[LDA] Ge2VSbTe5 [#156], (0001) in-plane biaxial strain of -2.25%, no out-of-plane cell relaxation: theoretical band gap Eg = 0.00 eV